DFT results

When GaAl₂PSb₂ in P3m1 is calculated with PET-OMAD-S (machine-learned potential), the E_f is -0.21 eV atom⁻¹. We ran MS2 on Nb₂VB₆ in R-3m (remark: doubtful: it includes the strain energy of another functional's geometry) and found that its E_f is -0.69 eV atom⁻¹. We ran PET-OMat-S (machine-learned potential) on NbZr₃N₄ in P4/mmm and found that its E_f is -1.60 eV atom⁻¹. We ran PET-OMat-S (machine-learned potential) on InAuAgSb in P3m1 and found that its E_f is -0.09 eV atom⁻¹. When ZrTi₂N₃ in I4/mmm is calculated with PBEsol, the E_f is -1.87 eV atom⁻¹. We ran r²SCAN+SOC on TiAl2 in I4/mmm and found that its E_f is -0.29 eV atom⁻¹. We ran LDA on Cu₂ScGaO₄ in R-3m (superlattice with a 2 + 2 repeat) (remark: doubtful: it includes the strain energy of another functional's geometry) and found that its E_f is -2.05 eV atom⁻¹. When Ti2Fe in I4/mcm is calculated with LDA, the E_f is -0.25 eV atom⁻¹. When HfVB2 in P4/mmm is calculated with SevenNet-0 (machine-learned potential), the E_f is -0.10 eV atom⁻¹. When ordered In₀.₅Sc₀.₅N in P-4m2 is calculated with MS2, the E_f is -0.81 eV atom⁻¹. When In2AlPSb2 in I-4m2 is calculated with PET-OMat-S (machine-learned potential), the E_f is -0.14 eV atom⁻¹. We ran PBEsol on Cu₂TlS₂ in I4/mmm and found that its E_f is -0.29 eV atom⁻¹.